| Formula | Space group | Theory | Volume per atom [Å³/atom] |
|---|---|---|---|
| Ba1 O6 Pb1 Zr2 | P4/mmm, No. 123 | MACE-MPA-0 (machine-learned potential) | 15.2 |